{"compound": "NC|Si1Ge2Si1|F at +2% strain with 25×10¹² electrons per cm²", "method": "Quantum ESPRESSO (PBE, charged gate)", "bandgap Stark shift [meV]": -22, "applied gate bias [V]": -0.810, "capacitive equivalent thickness [nm]": 1.80}